Calculated properties

Y3GaO6 in R-3, temperature: 300 | Boltzmann equation in the hybrid HSE06 | direction-averaged lattice thermal conductivity κ_lat at 300 K from the HSE06 phonon BTE 8.05 W/(m K) | smallest principal value of the HSE06 BTE lattice thermal conductivity tensor at 300 K 7.28 W/(m K) | lattice thermal conductivity anisotropy ratio κ_max/κ_min at 300 K (BTE, HSE06) 1.16 | mean ratio of phonon linewidth to phonon frequency at 300 K from the Boltzmann equation with HSE06 force constants 2.27 % | ratio of coherences' conductivity κ_C to total lattice thermal conductivity at 300 K (Boltzmann equation, HSE06) 8.52 %
hcp iron | r²SCAN | maximum local magnetic moment 2.87 μ_B | magnetization 2.65 T | abs((N_↑ − N_↓)/(N_↑ + N_↓)) at E_F 74 % | lowest energy among non-FM spin configurations, referenced to FM 109.7 meV per magnetic atom [measured: Fe (Im-3m): saturation magnetisation 2.15 T (purified); Fe (fcc, Fm-3m): ordered moment 0.7 μB (for Fe, metastable fcc phase)]